RbNaPdSb2 [Cmcm] | r²SCAN+rVV10 | energy cost of the most favourable interchange of two atoms of different species 0.87 eV
intermetallic La₃Mg₃Ru₂ [P4/mmm] | r2SCAN | magnetic moment per atom 0.00 Bohr magnetons per atom
Rb2Pb2Te3 [I213], (310) surface | r²SCAN+rVV10 (remark: perhaps lowered by a distortion) | surface formation energy 0.35 J/m^2
As2 Cu1 Sb1 [I4̄2d] | r2SCAN | calculated density 5.76 g/cm³ | decomposition energy ΔE_d (compound minus competing phases) 49 meV per atom | cohesive energy 3.00 eV/atom | D(E_F) 0.09 per eV per atom